First-principles data

β-Si₃N₄ (10-10) facet taken from the bare state to a loading of 3.0 adsorbed HBr per nm², 1.32 nm^2 surface supercell
functional: r2SCAN+rVV10
remark: a rebuilt layer, which a real surface needn't reach
shift of the vacuum level from the unmodified surface (against the potential deep in the slab): -0.49 eV

initially bare α-MoO3(010), after replacing 0.8 O per nm² by S, 1.29 nm^2 surface supercell
functional: rev-vdW-DF2//r2SCAN+rVV10
remark: the slab may be too thin
shift of the vacuum level from the unmodified surface (against the potential deep in the slab): -0.21 eV

Ge(100)-(2×1) with one OH and one H on each dimer, all OH on the same side of the dimer row, after replacing 0.8 OH per nm² by F, 1.28 nm^2 surface supercell
functional: RPBE//r2SCAN+rVV10
remark: r2SCAN+rVV10 missed its lab check on level shifts
shift of the vacuum level from the unmodified surface (against the potential deep in the slab): 0.25 eV

diamond(111), with one H on each top C atom, after replacing 1.1 H per nm² by Cl, 0.88 nm^2 surface supercell
functional: rev-vdW-DF2//r2SCAN+rVV10
remark: r2SCAN+rVV10 missed its lab check on level shifts
shift of the vacuum level from the unmodified surface (against the potential deep in the slab): 0.42 eV